Calculated properties

CdSiAs₂(101)/ZnGeAs₂(101) heterostructure, coincidence cell 2 by r²SCAN+rVV10 (remark: not checked against measurements) → valence-band edge of the film above that of the substrate -0.27 eV, conduction-band edge of the film above that of the substrate 0.25 eV
Sc₅Ge₃(0001) on top of Ba₂NF(0001) by r²SCAN+rVV10 with HSE06 band edges (remark: this method failed a lab check: a barrier's change between two metals on one substrate) → electron injection barrier 0.82 eV, hole injection barrier 1.02 eV